DFT results

Crystal, System, Functional, Remark, ⁷¹Ga quadrupolar coupling constant C_Q [MHz]
reduced-density amorphous InGaZnO4 (ρ = 5.53 g cm⁻³), "Ga atom (bonded to 5 O; 2.98 Å from the defect) at interstitial H (charge -1; as a hydroxyl; nearest metals Zn at 2.5 Å, Ga at 2.6 Å, In at 2.7 Å, Zn at 2.8 Å and Ga at 3.0 Å)", HSE06 on r2SCAN geometries, "such values missed their lab check; a learned potential made the glass; the structure isn't a minimum in HSE06; metals trap two of the electrons, and in HSE06 such forms are almost never as stable as charge +1; includes a lasting rearrangement of the glass", -15.2